Calculated properties

With r2SCAN molecular dynamics, we obtain for one impact of a neutral 15 eV Ar atom on two-dimensional WSe2 monolayer (normal incidence (polar angle 0°), impact parameter 0.1 Å to the highest atom (Se), 0.10 Å to top Se and 1.81 Å to W 1.7 Å below the top, slab temperature 0 K) (remark: one trajectory, not a mean) a maximum depth d_max of Ar below the topmost host atom (negative above it) of -1.53 angstrom, a minimum projectile–Se separation during the impact of 1.75 angstrom, a maximum recoil energy Er,max of Se slab atoms of 7.48 eV and a maximum recoil energy Er,max of W slab atoms of 1.92 eV.